formula	symmetry	system	theory	remark	result	experimental value
B1 SiC	-	-	PW91	-	density of states within about 0.2 eV of the Fermi level 0.151 states/eV per atom; mean Fermi velocity 5.019 10⁵ m/s; energy relative to the zinc blende structure 765.4 meV/atom	-
Nb₃N₅	Cmcm	-	GGA-PBEsol	-	density 5.727 g/cm³; mean distance to the nearest neighbour 1.983 Å; lattice constant a 3.864 Å; lattice constant b 10.23 Å; lattice constant c 10.23 Å; mean distance from the Nb site to its 6 nearest neighbours 2.080 Å	-
LiTaO3	R-3c	-	revPBE	-	formation energy -2.64 eV per atom	LiTaO3 (hexagonal, R3c): formation enthalpy = -1419.2 kJ/mol, or -2.9418 eV/atom (298 K)
ZrRuN₂	R3̄m	biaxially strained by +2% in the (0001) plane	LDA	-	theoretical smallest direct gap 0.692 eV	-
CsCaBr₃	P6₃/mmc	-	GGA-PBEsol	-	volume 36.3 Å³ per atom	-
ordered InAl₀.₅Ga₀.₅S₃	Cm	-	GGA-PBE	-	formation energy -0.64 eV per atom	-
Hf2ZrS6	P-3m1	-	GW (G0W0 from PBEsol)	-	theoretical band gap 1.56 eV	-
PbCdO₂	Pmma	-	vdW-DF-cx	doubtful: it relaxed to a cell whose proportions differ from the given one's by over 8%	formation energy -1.07 eV per atom	-